Rh₃In₅Te₂(111) surface (I4̄3m, no. 217) / RPBE (remark: relaxed again to a volume 8% larger than its try's) / adsorption energy of O by RPBE 0.62 eV / adsorption energy of CO by RPBE -1.64 eV / adsorption energy of O less that of CO by RPBE 2.26 eV
Ta₂Co₂GaSb (I4̄2d, no. 122) / r²SCAN+rVV10 / bulk modulus 193 GPa